Crystal & Space group & Case & Theory & Remark & Specific surface energy [J m⁻²] \\
\hline
SrSnO3 & Cmcm & (110) surface, 6.1 Å film & HISS & doubtful: it includes the strain energy of another functional's geometry & 1.2 \\
Ti4SnC2P & P-6m2 & (11-20) surface, 4.7 Å film & DFT (PBEsol) & - & 2.5 \\
Sr$_2$AgAl & #11 & (010)-oriented surface, 4.7 Å film & vdW-DF3-opt2 & doubtful: it includes the strain energy of another functional's geometry & 0.7 \\
CoFe & #221 & (110)-oriented surface, 5.9 Å film & EAM (force field) & - & 1.8 \\
ordered Ga$_{0.5}$Al$_{0.5}$As & #164 & (11$\bar{2}$0)-oriented surface, 7.5 Å film & r²SCAN+rVV10+SOC & doubtful: it includes the strain energy of another functional's geometry & 0.5 \\
ordered YTe$_{0.5}$S$_{0.5}$ & #194 & (11$\bar{2}$0)-oriented surface, 6.0 Å film & hybrid DFT (HSE06) & doubtful: it includes the strain energy of another functional's geometry & 0.9 \\
Co$_8$Au & #139 & (001)-oriented surface, 3.5 Å film & EAM (force field) & - & 2.0 \\
HfZrCoSi2 & I-4m2 & (100) surface, 7.6 Å film & MS0 & doubtful: it includes the strain energy of another functional's geometry & 1.8 \\
ordered In$_{0.6}$Al$_{0.4}$P$_{0.6}$Sb$_{0.4}$ & #8 & (010)-oriented surface, 6.3 Å film & PET-MAD-S 1.6 (machine-learned potential) & - & 0.7 \\
TaMn2Co3 & Cmmm & (010) surface, 6.2 Å film & MACE-MPA-0 (machine-learned potential) & - & 2.1 \\
Sc$_5$GeTe$_4$ & #87 & (100)-oriented surface, 4.6 Å film & DFT (PBEsol) & - & 0.8 \\
CoSn$_4$ & #68 & (010)-oriented surface, 5.7 Å film & PET-OMat-S (machine-learned potential) & - & 0.4 \\